First-principles data

Calculations on Te substituting for I (site 2 of 3) in triclinic La₆Ge₃I₅ in #2 (1 in 10) with PET-MAD-S 1.6 (machine-learned potential) yield a ΔE_sub of 0.72 eV.

With DFT-HSE06, we obtain for Pb substituting for Sb in Sr2Pd4P3Sb in P-4m2 (1 in 4) a ΔE_sub of 0.66 eV.